Simulation summary

We ran r²SCAN+DMFT at 600 K with a fixed double counting, paramagnetic, with an assumed rate for phonons on CoMn (Pm-3m, #221) and found that its DMFT resistivity at 600 K is 103 micro-ohm cm and its Seebeck coefficient S of the paramagnetic phase at T = 600 K from DMFT is 19 uV/K. We ran DFT (r2SCAN) on Tb2BaO4 (Pnma, #62) (remark: 4f moments left out) and found that its net magnetic moment μ is 0.0 μB per atom. We ran r²SCAN+rVV10 on SnMnTl2Te4 (I-42m, #121) and found that its enthalpy of formation is -0.4 eV atom⁻¹. We ran hybrid DFT (HSE06) on ordered Sn0.25Si0.75Te (R3m, #160) and found that its calculated Eg (direct) is 0.26 eV. We ran r²SCAN+rVV10 on Cu3NbTe2Se2 (Cmm2) and found that its modulus of rigidity is 26 GPa and its elastic modulus (E) is 64 GPa. When BeK4P2 (R-3m, #166) (temperature: 300) is calculated with Boltzmann equation in the hybrid HSE06+D3, the direction-averaged lattice thermal conductivity κ_lat at room temperature from the HSE06 phonon BTE is 2.07 W/mK, the HSE06-BTE phonon thermal conductivity at room temperature, minimised over all directions is 1.85 W/mK, the max-to-min anisotropy ratio of the phonon thermal conductivity at room temperature from HSE06 BTE calculations is 1.18, the average phonon linewidth-to-frequency ratio at room temperature from the Boltzmann transport equation with HSE06 is 3.59 % and the relative coherence contribution to the lattice thermal conductivity at room temperature (BTE, HSE06) is 7.86 %. When the PbBe2SiAs4(123) surface (I-4, #82) is calculated with DFT (r2SCAN), the specific surface energy is 0.8 J m⁻². When the OsK4O5(001) surface (C2, #5) is calculated with DFT (r2SCAN), the specific surface energy is 0.4 J m⁻².